DFT results

Formula & Symmetry & Theory & Lowest optical phonon at the zone centre (negative if imaginary) [cm⁻¹] \\
\hline
Ba$_2$Zn$_3$Ga & Pmm2, no. 25 & DFT (PBEsol) & 51.00 \\